Within hybrid DFT (HSE06), As on Sn's site in free-standing monolayer 1T-SnSe2 is found to have a lowest-energy charge state for a mid-gap Fermi level of 0.00 e, a maximum stable charge state of 1 e and a most negative thermodynamically stable charge of -1 e.
Within r²SCAN+rVV10, Al on Sn's site in free-standing monolayer SnO is found to have a lowest-energy charge state for a mid-gap Fermi level of 1 e.
Within dielectric-dependent range-separated hybrid r²SCAN, vanadium on W's site in free-standing monolayer WSi2N4 is found to have a lowest-energy charge state for a mid-gap Fermi level of -1 e, a maximum stable charge state of 0.00 e and a most negative thermodynamically stable charge of -1 e.
substitutional molybdenum on the tungsten sublattice of an unsupported 2H-WS2 monolayer at 4% tensile biaxial strain was studied in r²SCAN+rVV10, where its lowest-energy charge state for a mid-gap Fermi level equals 0.00 e.